Computed values

| Compound | Symmetry | System | Method | Remark | Substitution energy E_sub [eV] |
|---|---|---|---|---|---|
| Al9Pd13 | P-3m1 | Au substituting for Pd (AuPd) (site 1 of 4), on 1 of 26 sublattice sites | PET-OMat-S (machine-learned potential) | - | 0.36 |
| Li3O12SrTa4 | Im-3 | Cu substituting for Li (CuLi), on 1 of 6 sublattice sites | r2SCAN | - | 3.53 |
| PdSiTi | Pnma | Bi substituting for Ti (BiTi), on 1 of 8 sublattice sites | PBEsol | - | 3.84 |
| FrKAu4P2 | I-4m2 | Cd substituting for Au, 1 in 16 | r2SCAN | - | 1.22 |
| CaO3Si-walstromite | - | Bi substituting for Si (BiSi) (site 1 of 3), on 1 of 6 sublattice sites | SevenNet-l3i5+D3(BJ) (machine-learned potential) | - | 7.29 |
| MoNb2S8Ta | P-6m2 | Sb substituting for Ta (SbTa), on 1 of 4 sublattice sites | r2SCAN+D3(BJ) | doubtful: it includes the strain energy of another functional's geometry | 4.94 |
| AgMgZn | P-6m2 | Li substituting for Zn (LiZn), on 1 of 12 sublattice sites | BEEF-vdW | doubtful: it includes the strain energy of another functional's geometry | -0.23 |
| chalcopyrite CuInSe2 | I-42d | Co substituting for In, 1 in 10 | r2SCAN | - | 1.12 |
| C5MoSi3W | R3m | B substituting for C (BC) (next to 1 Mo and 3 Si), on 1 of 20 sublattice sites | r2SCAN+SOC | - | 1.14 |
| Ru5V3 | Pbam | Hf substituting for vanadium (Hf_V) (8-fold site), on 1 of 12 sublattice sites | PBEsol | - | 0.39 |
| 1T-PdTe2 | - | Au substituting for Pd (AuPd), on 1 of 9 sublattice sites | rev-vdW-DF2 | - | 0.71 |
| monoclinic As2Te3 | - | Fe substituting for Te (FeTe) (site 3 of 3), on 1 of 18 sublattice sites | vdW-DF2 | doubtful: it includes the strain energy of another functional's geometry | 1.70 |
| GeS7Sb4 | P21/m | Cl substituting for S (ClS) (site 6 of 7), on 1 of 28 sublattice sites | MACE-MPA-0 (machine-learned potential) | doubtful: it includes the strain energy of another functional's geometry | -0.57 |
| N5Zr6 | C2/m | O substituting for N (ON) (site 1 of 3), on 1 of 15 sublattice sites | PBEsol | - | -1.15 |
| ordered Sn0.1875Ge0.4375Si0.375 | Cm | Al substituting for Ge (AlGe) (site 2 of 7), on 1 of 14 sublattice sites | HSE06 | - | 0.47 |
| D019 Mn3Sn | - | Zn substituting for Sn (ZnSn), on 1 of 6 sublattice sites | r2SCAN | - | 0.34 |
| NiAs-type CuSn | P63/mmc | Sc substituting for Sn (ScSn), on 1 of 16 sublattice sites | mBEEF | doubtful: it includes the strain energy of another functional's geometry | -0.53 |
| Cl6Cs2NaYb | Fm-3m | Ca substituting for Na (CaNa), on 1 of 4 sublattice sites | r2SCAN | - | 1.10 |
| Cs2ThI6 | P-3m1 | Br substituting for I, 1 in 18 | MACE-MPA-0 (machine-learned potential) | - | -0.63 |
| CdHg2S5Zn2 | R3m | In substituting for Cd (InCd), on 1 of 4 sublattice sites | HSE06 | - | 0.92 |
| CdP2 | Pna21 | Mg substituting for Cd, 1 in 8 | vdW-DF3-opt1 | - | -0.90 |
| Co6MgP4 | P-6m2 | Cl substituting for P (ClP) (9-fold site), on 1 of 12 sublattice sites | r2SCAN | - | 5.07 |
| C2N4Ta3W3 | P3m1 | Cl substituting for N (ClN) (site 3 of 4), on 1 of 16 sublattice sites | TM | doubtful: it includes the strain energy of another functional's geometry | 6.03 |
| ordered Cd0.2Zn0.8O | I-4m2 | Hg substituting for Zn (HgZn) (site 1 of 2), on 1 of 20 sublattice sites | SevenNet-0+D3(BJ) (machine-learned potential) | - | 2.61 |